First-principles data

- Th3P4-type hafnium(IV) nitride, Mg_Hf center, 1/24 substitution: r2SCAN+rVV10 substitution energy E_sub 4.7 eV
- Hf2N2O (space group P21/m), As_N center (4-fold site), 1/16 substitution: DFT (PBEsol) (remark: doubtful: two programs disagree under PBEsol) substitution energy E_sub 3.2 eV
- PbZn3S4 (space group P-43m), Li_Zn center, 1/12 substitution: r2SCAN+rVV10 substitution energy E_sub -1.0 eV
- Pb4Sn3S2Te5 (space group P1), Li_Sn center (next to 3 S and 3 Te), 1/6 substitution: mBEEF (remark: doubtful: it includes the strain energy of another functional's geometry) substitution energy E_sub -1.3 eV